First-principles data

| crystal | space group | case | method | remark | formation energy E_f of the defect with charge +2 for a Fermi level at the top of the valence band [eV] | formation energy E_f of the defect with charge +1 for a Fermi level at the top of the valence band [eV] | formation energy E_f of the defect with charge 0 for a Fermi level at the top of the valence band [eV] |
|---|---|---|---|---|---|---|---|
| Y2Ba3O6 | I4/mmm | oxygen vacancy (VO), 8g (0, 0.5, 0.08), in the defect's most favourable growth limit | r2SCAN with HSE06 band edges | further charges may be stable | -5.48 | -2.60 | 1.07 |